SnFe2Ta in #225 by MS1 (remark: not the ground state) => density of states within about 0.4 eV of the Fermi energy 0.843 states/eV per atom, spin polarization ratio near the Fermi energy 25.07 %, maximum spin magnetic moment on a single atom 0.762 Bohr magnetons
Ba2TiRuO6 in P4/mmm, N substituting for O (next to 2 Ru), 1 in 18 by DFT (r2SCAN) => density of states within about 0.4 eV of the Fermi energy 0.268 states/eV per atom